Simulation summary

At the r2SCAN+SOC level, AuMn2Se4 (Fd-3m) shows a spin-only saturation magnetization μ₀M_s of 0.53 T.
At the r²SCAN level, ZnCaCs2F6 (P-3m1) shows an energy separation between the two highest valence bands of 0.00 eV.
According to r2SCAN+SOC, Dion–Jacobson perovskite Nb3Sr2RbO10 has a SOC-induced valence-band spin splitting of 0.00 meV, a valence-band spin-splitting strength αv of 0.00 eV Å, a SOC-induced conduction-band spin splitting of 0.00 meV and a k-linear conduction-band spin-splitting coefficient of 0.00 eV Å.
According to r²SCAN, Zn2RuZr (Pmmn) has a CIELAB lightness of 79, an a* coordinate in CIELAB color space of 1, a color parameter b* of 1 and a chroma C* of 2.
At the r²SCAN level, PdTa2 (Fmmm) shows a bandwidth of hyperbolic dispersion of 0.00 eV and an average interband contribution to Im(ε) in the 800–2500 nm range of 39.
At the r²SCAN level, Zn3PtZr4 (Pmm2) shows a Zn–Zn nearest-neighbor distance of 2.60 angstrom, a distance between the nearest platinum and zinc atoms of 2.67 angstrom, a distance between the nearest zirconium and platinum atoms of 2.80 angstrom and a distance between the nearest zirconium and zinc atoms of 2.80 angstrom.
At the r2SCAN+rVV10 level, IrTa2S6 (C2/m) shows a R at λ = 450 nm of 37 %, a R at λ = 550 nm of 30 %, a R at λ = 633 nm of 31 % and a R at λ = 650 nm of 32 %.
According to r2SCAN+rVV10, AmKSiSe4 (P21) has a magnetic moment on the americium atom of 6.01 Bohr magnetons.
At the r²SCAN level, ZnSrSi (P63/mmc) shows an interband contribution to ε2 at 0.5 eV of 5.4, an interband contribution to ε2 at 0.75 eV of 0.34, an interband contribution to ε2 at 1 eV of 0.75, an interband contribution to ε2 at 1.25 eV of 19, an interband contribution to ε2 at 1.5 eV of 14 and an interband contribution to ε2 at 2 eV of 20.
According to r²SCAN, CsCu2H3 (Cmcm) has a Cu quadrupolar coupling constant CQ (absolute value) of 39.8 MHz and a highest NQR transition frequency for Cu of 22.7 MHz.
At the HSE06 level, Pd8Te2S (C2/m) shows a bandgap calculated with spin–orbit coupling (SOC) of 0.00 eV.
According to r²SCAN, Ni3Sc2Si2 (Pbam) has a density of electronic states at εF of 0.30 per eV per atom.
At the r²SCAN level, Pt5Co3 (P4/mmm) shows a stiffness coefficient c11 of 462 GPa, a stiffness coefficient c12 of 105 GPa, a stiffness coefficient c13 of 174 GPa, a stiffness coefficient c33 of 325 GPa, a stiffness coefficient c44 of 105 GPa and a stiffness coefficient c66 of 53.4 GPa.
According to r²SCAN, ZrSc (Cmcm) has an interband contribution to ε2 at 3 eV of 15 and an interband contribution to ε2 at 5 eV of 5.6.
According to r²SCAN, PdIr4Sc5 (P4/mmm) has a R at λ = 450 nm of 34 %, a R at λ = 550 nm of 51 %, a R at λ = 633 nm of 64 % and a R at λ = 650 nm of 66 %.
According to r2SCAN+rVV10, AuAgSr2Sb2 (P-6m2) has a formation energy of -0.9 eV/atom.
At the r²SCAN level, LiCuV4O12 (C2) shows an electron band mass of 6.10 m_0.
According to HSE06, CaTiOsO6 (C2) has a largest absolute integrated magnetization in any Os atomic sphere of 0.87 Bohr magnetons and a largest absolute integrated magnetization in any O atomic sphere of 0.14 Bohr magnetons.
According to r²SCAN, AuHf3C (Cmcm) has a Hf-5d N(EF) per eV per Hf atom of 0.57, an Au-5d N(EF) per eV per Au atom of 0.10 and a C-2p N(EF) per eV per C atom of 0.060.
According to r²SCAN, Cr8Nb3Hf (P3m1) has a DOS at the Fermi level (SOC included) of 0.59 per eV per atom and an E_coh (SOC) of 4.27 eV/atom.
At the r2SCAN+rVV10 level, IrBa8F2 (C2/m) shows a resistivity–mean free path product along the worst axis of 77.2 ×10⁻¹⁶ Ω m² and a spin polarization of the current of 17 %.
At the r2SCAN+SOC level, Ti2GeO6 (P42/mnm) shows a SOC-induced valence-band spin splitting of 0.00 meV, a valence-band spin-splitting strength αv of 0.00 eV Å, a SOC-induced conduction-band spin splitting of 0.00 meV and a k-linear conduction-band spin-splitting coefficient of 0.00 eV Å.
According to r²SCAN, InZn2Au2Ba (P-3m1) has a stiffness coefficient c11 of 119 GPa, a stiffness coefficient c12 of 61.8 GPa, a stiffness coefficient c13 of 38.7 GPa, a stiffness coefficient c33 of 87.8 GPa, a stiffness coefficient c44 of 18.8 GPa and a stiffness coefficient c14 of 2.2 GPa.
At the r²SCAN level, Mg2EuH6 (P4/mmm) shows a 400–700 nm absorption cross section per volume of a sphere in water in the small-particle limit of 6.1 μm²/μm³ and a 700–1350 nm absorption cross section per volume of a sphere in water in the small-particle limit of 2.7 μm²/μm³.